Computed values

## FeCuZn6 in P4/mmm
DFT-PBEsol results
remark: not the ground state
lowest q = 0 optical phonon frequency ν_opt (minus sign if imaginary): 104.2 cm^-1

## PtS in P42/m, +0.75% biaxial strain in the (001) plane
DFT-r2SCAN results
remark: without LO-TO splitting
highest Γ-point phonon frequency: 442 cm^-1

## GaInSc2O6 in P-3m1, #164, under uniaxial strain of -1% in the [0001] direction
SG4 results
E(ε) − E(0): 0.981 meV/atom
applied uniaxial stress (σ > 0 for tension): -2.300 GPa

## CrGeN2 in P63/mmc, #194
SCAN results
mean density of states in a window of roughly ±0.2 eV centred on EF: 0.341 states/eV per atom

## WMoAgLaO8 in I-4, #82
DD-PBE0+SOC results
calculated energy gap: 5.03 eV

## InS in R-3m, #166, biaxially strained by -2% in the (0001) plane
r²SCAN+D3(BJ) results
cell parameter a: 3.798 angstrom
c-axis length: 24.78 angstrom
density: 4.728 g/cm3
avg. NN distance rNN: 2.504 angstrom
minimum first-shell coordination distance d_min of In: 2.504 angstrom
longest In bond length in the first coordination shell: 2.788 angstrom
measured: unstrained InS (orthorhombic, Pnnm): density 5.2 g/cm³ (298 K)

## InGaB3As5 in Cm, #8
DFT-PBEsol results
volume per atom: 17.5 Å³/atom

## ordered HgS0.2Se0.8 in R3m, #160
HISS results
remark: doubtful: the gap is so narrow that the bands may be inverted
hole eff. mass (directional harmonic avg.): 0.057 m0

## delafossite AlAgO2 in R-3m, #166
PET-MAD-S 1.6 (machine-learned potential) results
total-energy difference E − E_P63/mmc: -0.50 meV/atom

## Ir2VTaO8 in Immm, #71, biaxially strained by +1% in the (001) plane, cell otherwise fixed
DFT-HSE06 results
calculated energy gap: 0.00 eV

## RuPtW in P4/nmm, #129
DFT-HSE06 results
calculated energy gap: 0.00 eV

## In2Al5As4Bi3 in R3m, #160, under uniaxial strain of +0.8% in the [1-100] direction
DFT-PBEsol results
lowest q = 0 optical phonon frequency ν_opt (minus sign if imaginary): 16.46 cm^-1

## NaMnSe2 in I-4m2
DFT-r2SCAN results
volume per atom: 23.7 Å³/atom

## Cu2As in Fm-3m, #225
PET-OMAD-S (machine-learned potential) results
polycrystalline longitudinal sound velocity: 4.445 km s⁻¹
isotropic aggregate VS: 1.876 km s⁻¹
θD from elastic constants: 257.1 K

## AlB2N2P in I-4m2, #119, under an applied pressure of 20 GPa
DFT-PBEsol results
volume per atom: 8.6 Å³/atom

## ordered Sr0.5Ca0.5O in I41/amd, #141
SevenNet-l3i5 (machine-learned potential) results
formation energy from the elements: -2.81 eV/atom